Calculated properties

| Formula | Symmetry | Functional | B0 [GPa] |
|---|---|---|---|
| Ti8GaC4 | I4/m | r2SCAN | 153 |
| Pd2CuSi4 | R-3m | r2SCAN | 142 |
| Ba2Co(BO3)2 | C2/m | r²SCAN+U | 91 |
| Ta4V3 | P6/mmm | r2SCAN | 204 |
| BaSrPd2As2 | P-3m1 | r²SCAN+rVV10 | 71 |
| Mn2Co2NiIrGa2 | P-4m2 | r2SCAN | 189 |
| C10H15N3OS | P-1 | r²SCAN+rVV10 | 12 |
| Sr3Ag2 | R-3 | r2SCAN | 22 |